* polar o-phase (Pca21) Hf0.5Zr0.5O2 (111) layer between two grounded Ir (111) contacts, 6 cation planes thick, ordered alloy, fcc Ir strained to fit the film, abrupt single-domain model, polarization counted from cubic fluorite, polarized from bottom to top, with one O vacancy in the outermost layer at the bottom interface, one per 45 Å², neutral cell: RPBE on r2SCAN+rVV10 geometries (remark: not checked against measurements) vacancy formation energy (relative to O2 at 0 K, uncorrected) 2.42 eV